DFT results

Compound  Space group  Case  Functional  Energy difference ΔE with respect to the Cmc21 ordered configuration [meV/atom]
AlTaO4  Cm  Cm order with 50% unlike pairs  r2SCAN  -33.12